PBEsol predicts that the (100) facet of orthorhombic zirconium titanium silicide (ZrTiSi2) (#31) (5.5-Å-thick slab) has an electronic DOS in a window of about ±0.2 eV centered on the Fermi energy of 0.552 states/eV per atom.